Q: What does DFT-HSE06 give for a Pt_i center in GaAl7N8 [Cm, #8] (an ordered alloy, with the pure elements as reservoirs) (remark: a lower state may be missing; not converged with the cell's size; a hybrid suits this metal reservoir poorly; not checked against measurements)?
A: The formation energy for E_F in the middle of the band gap is 7.34 eV, the favored charge state for the Fermi level at the gap center is 0.00 e and the defect formation energy ΔH_D,q (q = 0, E_F = E_V) is 7.34 eV.

Q: What does DFT-r2SCAN give for an O atom (bonded to 3 Ga; 3.65 Å from the defect) at an O vacancy holding two H (charge +2; as one H on metal and a hydroxyl; the missing O was bonded to 3 Ga; nearest metals Ga at 1.9 Å, Ga at 2.0 Å, Ga at 2.1 Å, Zn at 3.0 Å and Ga at 3.1 Å) in amorphous gallium zinc oxide with an atomic Ga:Zn ratio of 5:1 (remark: such values missed their lab check; a learned potential made the glass)?
A: The ¹⁷O quadrupole coupling C_Q (eQV_zz/h) is 5.53 MHz and the asymmetry parameter η of the electric field gradient tensor is 0.29.

Task: estimate the ωB97X-D3(BJ) result for Co(CO)3 + CH4 → CoH(CH3)(CO)3 (gas phase, oxidative addition) (remark: a species has a lower, rearranged form).
Answer: charge on the cobalt centre in the product by Hirshfeld partitioning 0.02 e

Task: estimate the DFT-r2SCAN result for dissolved K in Ta2N [P-31m] (rich limits set by the pure elements or spontaneous vacancies, ignoring other compounds) (remark: this method missed its lab check).
Answer: Q (V_Ta mechanism, equilibrium, Ta-rich, from the most stable site) 6.07 eV and Q (V_Ta mechanism, equilibrium, N-rich, from the most stable site) 4.53 eV

Q: What does r2SCAN on HSE06 geometries give for substitutional Tc on the Hf site in baddeleyite-type hafnium oxide (charge +2, spin 1/2, about C1 symmetry, nucleus: O with 1 Tc at 2.00 Å and 3 Hf at 2.22 to 2.38 Å, 2.0 Å from the atom with the most spin) (remark: in a test radical the isotropic part was over 25% off the all-electron value)?
A: The ¹⁷O isotropic hyperfine coupling constant is -6.10 MHz and the anisotropic ¹⁷O hyperfine coupling constant b (A∥ = a + 2b) is -9.71 MHz.

Task: estimate the r2SCAN on r2SCAN+rVV10 geometries result for an O atom (bonded to O, and to Si of the surface; one of 2 alike) of intact adsorbed O3 on pristine (10-10) facet of β-phase Si3N4 (coverage 0.76 per nm²) (remark: a bond of the surface opens).
Answer: net Bader charge of the oxygen atom in the ground state -0.78 e

Q: What does r2SCAN on HSE06 geometries give for the Hf_Al–V_Al pair in theta-Al2O3 [C2/m, #12] (charge +1, spin 3/2, on the Al site with 4 O at a mean 1.77 Å and the Al site with 4 O at a mean 1.77 Å, about Cs symmetry, nucleus: Al with 6 O at 1.81 to 2.01 Å, 3.51 Å from the atom with the most spin) (remark: the ground state is unsure; the isotropic part lacks core polarization)?
A: The a_iso(²⁷Al) is -7.56 MHz and the ²⁷Al anisotropic hyperfine constant b (A∥ = a + 2b) is 0.41 MHz.

Q: What does LAK on r2SCAN geometries give for a Zn atom (bonded to 4 O; 3.86 Å from the defect) at interstitial H (charge -1; as a hydroxyl; nearest metals Zn at 2.4 Å, Zn at 2.4 Å, Zn at 2.5 Å, Zn at 2.6 Å and Zn at 2.6 Å) in amorphous indium zinc oxide with an atomic In:Zn ratio of 1:5 (remark: such values missed their lab check; a learned potential made the glass; it may ionize in a larger cell; metals trap two of the electrons, and in HSE06 such forms are almost never as stable as charge +1; includes a lasting rearrangement of the glass)?
A: The zinc-67 quadrupolar coupling C_Q is -16.5 MHz.

Task: estimate the r2SCAN+rVV10 result for a C atom (in a molecule with no bond to the surface; bonded to 3 H and N; one of 6 alike) of intact adsorbed ZrCp(NMe2)3 on SiO2(101) (α-cristobalite, single SiOH: 4.9 nm⁻²) (coverage 0.61 per nm²) (remark: at best metastable, as a reacted form is lower).
Answer: r(C-H) 1.10 Å, r(C-N) 1.45 Å and height above the topmost non-hydrogen atom of the adsorbate-free surface 1.2 Å

Q: What does PBE0-D3(BJ) on r2SCAN+rVV10 geometries give for the reaction Ti-O + HCl → Ti-Cl + H-O of one molecule with one Ti-O bond in amorphous SrTiO3 (at one 1.83 Å bond picked as typical, with the attacked Ti bonded to 5 O, and the leaving O to 2 Ti and 2 Sr at angles of 90°, 94° and 129° to the bond) (remark: a learned potential made the glass; the molecule falls apart with no barrier; the attacked bond doesn't fully break)?
A: The calculated Γ–Γ gap of the periodic cell in the product configuration is 5.50 eV.

Q: What does ωB97M-V/SMD//B3LYP-D4 give for the intermediate in the aqueous cleavage of the Si-O bond of Si(OSiH3)2F-OSiH3 (a cluster model of SiO2) by water (helped by acetic acid) (3 further explicit waters, etchant at 1 mol/L, associative path; at this point: adduct)?
A: The Wiberg bond order between the central Si and the leaving O is 0.68, the intrinsic atomic orbital (IAO) charge on the Si center is 1.91 e and the partial charge on the leaving oxygen from intrinsic atomic orbital analysis is -1.00 e.

Task: estimate the r2SCAN with a full core hole result for an O atom (neighbours Zn at 1.96 Å (which has 4 O), Zn at 1.98 Å (4 O), Zn at 2.03 Å (4 O), In at 2.20 Å (5 O); 2.44 Å from the defect) at an O vacancy (charge 0; the missing O was bonded to 2 In and 2 Zn; nearest metals In at 1.6 Å, In at 1.9 Å, Zn at 2.3 Å, Zn at 2.7 Å and Zn at 2.9 Å) in amorphous In-Ga-Zn oxide (In:Ga:Zn = 5:1:6) (1 eV broadening, energy scale calibrated to ZnO's measured peak) (remark: such values missed their lab check; a learned potential made the glass).
Answer: oxygen K-edge XAS onset (0.25 Mb cross-section threshold) 532.12 eV, E_centroid (O K-edge XAS, 528–548 eV) 538.30 eV and photon energy at the only peak of the oxygen K-edge X-ray absorption spectrum 534.5 eV

Q: What does PBEsol on r2SCAN geometries give for solute Si atoms in Ru2Al3 [I4/mmm, #139] (rich limits set by the pure elements or spontaneous vacancies, ignoring other compounds) (remark: the same calculation in r2SCAN missed its lab check)?
A: The Q (V_Al mechanism, equilibrium, Ru-rich, from the most stable site) is 3.17 eV and the Q (V_Al mechanism, equilibrium, Al-rich, from the most stable site) is 4.29 eV.

Task: estimate the r2SCAN on HSE06 geometries result for the C_Si–C_i pair in 4H-SiC (4H polytype, charge -1, spin 1/2, on the quasi-cubic site of Si, about Cs symmetry, nucleus: C with 3 C at 1.43 to 1.58 Å, part of the defect, 1.43 Å from the atom with the most spin).
Answer: Voronoi spin population of the atom -0.011 electrons

Q: What does DFT-r2SCAN give for Ag migration by the vacancy mechanism in NbN [P-6m2] (on Nb's site, paired with a vacancy of Nb) (remark: this method missed its lab check)?
A: The activation energy of diffusion at a fixed vacancy concentration is 2.17 eV.

Task: estimate the rev-vdW-DF2 result for NiCl adsorbed on the Si-terminated NiSi2(111) surface pre-covered by 15.6 Ni nm⁻² (1.15 nm² cell) (remark: this method missed its lab check on clean surfaces).
Answer: formation energy E_f with respect to solid nickel and gaseous HCl and H2 -0.91 eV and change in adsorption energy relative to the clean surface (positive = weaker binding) 0.44 eV

Q: What does r2SCAN with HSE06 band edges give for an Ag_Hf center in HfZrO4 [P-1, #2] (an ordered alloy, with the pure elements as reservoirs) (remark: not checked against measurements)?
A: The formation energy for E_F in the middle of the band gap is 11.38 eV and the favored charge state for the Fermi level at the gap center is -2 e.

Task: estimate the DFT-PBEsol result for the band of the symmetric Mo-Si stretch of SiH bonded to four Mo (one mode per cell) at the reacting site before the step SiH2* → SiH* + H* (earlier: SiH4 dissociates at its bond to H, then the fragment gives H to the face) on bare Mo(110) surface (1.1 nm² cell).
Answer: d_avg of the bonds involved in the stretching mode 2.592 Å

Task: estimate the HSE06 ΔSCF on r2SCAN+rVV10 geometries result for an Al atom (bonded to O and 2 C, and to O of the surface) of intact adsorbed AlMe2(OiPr) on pristine (101) facet of anatase TiO2 (coverage 0.86 per nm²) (remark: its lab check passed, but had no case like this; its calibration, in a metal, may not carry over).
Answer: Al 2p3/2 core-level binding energy (CLBE, from the surface's pre-adsorption vacuum level, aligned to one measured peak) 78.39 eV

Task: estimate the HSE06 + one-dimensional multiphonon theory result for the F_O–V_Ga pair in β-Ga2O3 [C2/m, #12] (on the Ga site with 4 O neighbours at a mean 1.84 Å and the O site with 3 Ga neighbours at a mean 1.91 Å, net spin 1 μB at charge -1 and 0 μB at charge -2, in a metastable form at charge -2) (remark: the host also self-traps holes; from an extrapolated curve; other routes probably dominate; such values missed their lab check badly, and real capture can be far faster).
Answer: hole capture cross-section σ_p at 300 K via direct multiphonon emission, defect charge q = -2 before capture 1.1e-16 cm², hole capture cross-section σ_p at 150 K via direct multiphonon emission, defect charge q = -2 before capture 7.4e-17 cm², hole capture cross-section σ_p at 450 K via direct multiphonon emission, defect charge q = -2 before capture 2e-16 cm², hole trapping coefficient at 300 K via direct multiphonon emission, trap charge state -2 prior to capture 6.3e-10 cm³/s and E_a of the hole-capture cross-section σ_p(T) around 300 K (initial charge state q = -2) 0.03 eV

Task: estimate the PBEsol ΔSCF on r2SCAN+rVV10 geometries result for a surface O atom (bonded to 2 Zr, and to Si of the adsorbate; level with the adsorbate-free surface's top heavy atom) beside intact adsorbed SiH4 on pristine monoclinic ZrO2(-111) (coverage 0.75 per nm²) (remark: its lab check passed, but had no case like this; at best metastable, as a reacted form is lower).
Answer: O 1s core-level binding energy (CLBE, from the surface's pre-adsorption vacuum level, aligned to one measured peak) 535.27 eV and ΔBE(O 1s) vs. the substrate peak -0.07 eV

Task: estimate the DFT-r2SCAN result for Sb_Si at the coincidence-site interface between C54 TiSi2(001) and WC-structure TaN(0001) terminated by Ta (one solute atom per 1.38 nm², matched at 7:19 surface cells, rotated by 4.2°, TaN strained by -1.2% and -1.8%, with a the shortest axis and c the longest) (remark: not checked against measurements; an idealized interface, with no sites tried inside the TaN; the host has moments that may be an artifact).
Answer: segregation energy at the most stable site, relative to a substitutional site in bulk TiSi2 (negative = favorable segregation) -0.38 eV

Q: What does harmonic transition-state theory on RPBE//rev-vdW-DF2 give for the reaction Co(acac)2* → Co(CH3C(O)CHC(CH2)O)(acac)* + H* on Si-terminated CoSi2(111) precovered with 16.1 Si per nm² (1.49 nm² cell, acac: acetylacetonate) (remark: may be too fast, as any rise to the separated fragments isn't counted)?
A: The log10 of the reactive sticking coefficient at 300 °C is -18.2.

Q: What does RPBE give for Nb substituting for Rh at the Σ3 (111)[1-10] symmetric tilt grain boundary in CsCl-type RhAl (one solute atom per 0.61 nm²) (remark: not checked against measurements)?
A: The segregation energy at the most stable site, relative to a substitutional site in bulk RhAl (negative = favorable segregation) is -1.48 eV.